Computed values

Task: estimate the AMSET without the carriers' screening of phonons (r²SCAN's bands fitted to HSE06's, with spin-orbit coupling) result for h-GaTe.
Answer: share of polar phonons in the pure crystal's scattering of electrons at 300 K 93 %, ratio of the best axis's peak power factor with electrons at 300 K by AMSET to the worst axis's at that doping 1.1, peak power factor with electrons at 300 K by AMSET along the best axis 19.0 μW/(cm K²), conductivity with 10¹⁹ electrons per cm³ at 300 K by AMSET 275 S/cm and mobility with 10¹⁹ electrons per cm³ at 300 K by AMSET 172 cm²/(V s)

Q: What does r²SCAN+rVV10 give for Sr4SbI5 (C2/m)?
A: The lattice thermal conductivity in its best direction at 300 K by the Boltzmann equation in r2SCAN is 1.25 W/(m K).